Q: What does r²SCAN give for the (013) surface of Au3Hg (space group Pmma)?
A: The specific surface energy is 0.54 J/m2.

Task: estimate the r²SCAN result for a (011)-oriented surface of MnIrSn (space group Cmcm).
Answer: work function φ 4.15 eV

Q: What does r2SCAN+rVV10 give for a (01-15)-oriented surface of nitrogen trifluoride (space group R3m)?
A: The specific surface energy is 0.08 J/m2.

Task: estimate the HSE06 result for Tl6Ge2O7 (space group P-3).
Answer: hole density-of-states effective mass (HSE06) 1.85 m0, density of states effective mass for electrons mde with the HSE06 hybrid functional 0.44 m0, hole Fermi surface complexity factor (HSE06) 2.1, mh* in the lightest direction (HSE06) 0.80 m0, mh* in the heaviest direction (HSE06) 7.66 m0 and HSE06 minimum direct VB1–VB2 splitting near the VBM 0.54 eV

Q: What does r²SCAN give for Mn2TiO6 (space group C2/m)?
A: The mass density is 4.62 g cm⁻³, the energy above the lowest-energy combination of other phases is 24 meV per atom and the E_coh is 5.56 eV/atom.

Q: What does r2SCANh give for ordered In0.4Al0.6As (space group C2)?
A: The net magnetization is 0.00 μB/atom.

Q: What does r²SCAN give for TaNbNi4Zn2 (space group P4/mmm)?
A: The mass density is 10.31 g cm⁻³, the energy above the lowest-energy combination of other phases is 52 meV per atom, the E_coh is 4.74 eV/atom and the N(EF) is 0.89 per eV per atom.

Q: What does perturbation theory (r2SCAN) give for OsMo2Te4 (space group P-1) (temperature: 600, bands: hse06, carriers: electrons, doping: 19)?
A: The high-frequency dielectric constant used as input to AMSET is 17.9.

Q: What does r²SCAN give for a (111)-oriented surface of Pd3S (space group Cmcm)?
A: The specific surface energy is 1.15 J/m2.

Task: estimate the r²SCAN result for magnesium niobate (space group Pbcn).
Answer: lattice thermal conductivity along the most conductive direction at 300 K (BTE, r2SCAN) 8.18 W m⁻¹ K⁻¹

Q: What does r2SCAN+U give for ordered W0.5Mo0.5O3 (space group R-3)?
A: The mass density is 6.05 g cm⁻³ and the energy above the lowest-energy combination of other phases is 69 meV per atom.

Task: estimate the HSE06 result for Cd5Si2As6 (space group P212121).
Answer: computed Eg^dir 0.62 eV

Q: What does r²SCAN give for ZnSnO2F2 (space group Pmma)?
A: The volume per atom is 11.9 Å³ per atom.

Task: estimate the isotropic Eliashberg theory in r2SCAN result for Zr6NbN8 (space group Fm-3m).
Answer: Tc (isotropic Migdal–Eliashberg) 12.1 K

Q: What does a learned potential, on a structure that the potential relaxed and DFT didn't give for AgSi2As3 (space group Cc)?
A: The volume after relaxation with a machine-learning interatomic potential instead of DFT is 21.79 Å³ per atom, the MLFF formation energy E_form of the MLFF-optimised structure without DFT re-optimisation is 0.012 eV/atom and the energy relative to competing phases from a machine-learning potential, on a geometry optimized with the potential but not with DFT is 90 meV per atom.

Task: estimate the r²SCAN result for Fe3Ag3Au2 (space group P4/mmm).
Answer: mass density 11.92 g cm⁻³, energy above the lowest-energy combination of other phases 59 meV per atom, E_coh 3.67 eV/atom and N(EF) 0.42 per eV per atom